crystal; space group; theory; Voigt–Reuss–Hill shear modulus [GPa]; E_VRH [GPa]; maximum phonon frequency at Γ (simulation cell) [cm⁻¹]; formation energy referenced to the F-43m phases of TaNiGa and NbNiGa [meV per atom]; polycrystalline Poisson's ratio ν (Hill average); isotropic aggregate VP [km s⁻¹]
cubic ordered Ta0.75Nb0.25NiGa; No. 215; DFT (PBEsol); 95.24; 243.1; 283.7; -0.221; 0.276; 5.435